Calculated properties

With transition-state theory on optB88-vdW//r2SCAN+rVV10 (no better than guessing on published processes), we obtain for the initial uptake of MoO2Cl2 after the inhibitor butanethiol (100 Pa; a layer with a one-molecule gap in each cell wherever it stays) on bare C54-TiSi2(001) surface relative to amorphous HfO2 (OH density 6.7 nm⁻²) (precursor gas at 10 Pa) (remark: r2SCAN+rVV10 missed its lab check on sticking probabilities; first steps on ideal surfaces, not a film's selectivity; one patch of a glass that a learned potential made; the slab has a lower form; this approach missed its lab check on selectivity; uptake on TiSi2(001) is rough) a log₁₀ of the uptake selectivity ratio, TiSi2(001) over HfO2, at 250 °C of 0.1.